Simulation summary

compound	space group	case	method	remark	result
Ti	#194	close-packed ledges of alternating A and B character on the (0001) surface plane, stepped (0 1 -1 11) surface, unreconstructed, one-layer-high steps alternating between two types, terraces 13.8 Å wide, Ti coordinated 11-fold within 3.41 Å	PBEsol	-	atomic shift from the bulk-truncated position perpendicular to the vicinal plane (positive toward the vacuum) -0.17 Å; mean bond-length relaxation (d − d_bulk)/d_bulk -2.2 %; occupied d-band center relative to the Fermi level -1.25 eV
Ni3Al	#221	site-exchange disorder, S = 0.00 on a scale from 0 (random) to 1 (ordered), ferromagnetic start, no lattice vibrations, directional average	LDA + Kubo-Greenwood on PBEsol geometries	not checked against measurements; any ferromagnetism of this host is weak, and may not be real	residual electrical resistivity of the up-spin subband alone (initial moments taken as spin up) 98 micro-ohm cm; spin-down residual resistivity (spin antiparallel to the initial moments) 100 micro-ohm cm
amorphous In-Ga-Zn oxide (In:Ga:Zn = 5:1:3)	-	O atom (bonded to 3 In; 2.44 Å from the defect) at an O vacancy holding one H (charge -1; as H on metal; the missing O was bonded to 4 In; nearest metals In at 1.8 Å, In at 1.9 Å, In at 2.1 Å, In at 2.8 Å and Ga at 3.7 Å)	HSE06 on r²SCAN geometries	such values missed their lab check; a learned potential made the glass; it may ionize in a larger cell; metals trap two of the electrons, and in HSE06 such forms are almost never as stable as charge +1	oxygen-17 quadrupolar coupling C_Q 5.40 MHz
amorphous In-Ga-Zn-O (In:Ga:Zn = 1:1:4)	-	Ga atom (neighbours O at 1.83, 1.85 and 1.87 Å; H at 1.63 Å; nearest metal Zn at 2.97 Å; 1.63 Å from the defect) at an O vacancy holding two H (charge 0; as two H on metals; the missing O was bonded to 1 In, 1 Ga and 2 Zn; nearest metals Ga at 1.8 Å, Zn at 2.1 Å, In at 2.4 Å, Zn at 2.6 Å and Ga at 3.3 Å)	LAK ΔSCF on r²SCAN geometries	not checked against measurements; a learned potential made the glass	gallium 2p core-level binding energy minus its mean value in the film without defects 0.34 eV
HfN	Fm-3m	Rh migration by the vacancy mechanism, on Hf's site, paired with a vacancy of Hf, rich limits set by the pure elements or spontaneous vacancies, ignoring other compounds	r2SCAN	this method missed its lab check; diffusion in real samples may be far faster	Q with thermal equilibrium vacancies (Hf-rich limit) 3.77 eV; Q with thermal equilibrium vacancies (N-rich limit) 2.88 eV
BiSbTe3	#10	Zn-on-Sb substitution (ZnSb), chemically ordered alloy	DD-RSH-CAM	this method missed its lab check	highest stable defect charge state 0.00 e; minimum stable charge q_min -1 e
amorphous gallium-zinc oxide (2:1 Ga:Zn)	-	Ga atom (bonded to 4 O at 1.82 to 1.90 Å) (the 4th highest in coupling of 4 such), quenched structure 7, no defects	LAK on r²SCAN geometries	such values missed their lab check; a learned potential made the glass; the sign means little, as η is near 1	⁷¹Ga quadrupole coupling C_Q (eQV_zz/h) -10.7 MHz
thermal ALD of Al3Ti on Al-terminated Al3Ti(110) from Ti(N(CH3)2)3Cp, then Al(N(CH3)2)3, then H2	-	doses: 10 Pa for 2 s then 100 Pa for 10 s then 100 Pa for 10 s, with 5 s purges	a mean-field microkinetic model on RPBE//rev-vdW-DF2 (worse than guessing on published processes)	this model missed its lab check; the model has no sink for the precursor's carbon, so any that stays limits growth; saturation is unsure, as dense layers rebuild the surface; no growth of Al3Ti, with solid TiC favoured; that may be false, as this functional puts deposition too far uphill	net growth per cycle (GPC) of Al at 100 °C -0.024 atoms/nm²; net growth per cycle (GPC) of Ti at 100 °C 0.00 atoms/nm²